{"compound": "UFe2Ge2", "space_group": "No. 139", "system": "+2% strain applied along the [001] axis", "method": "DFT-PBEsol", "remark": "doubtful", "magnetic moment [μB per atom]": 0.2}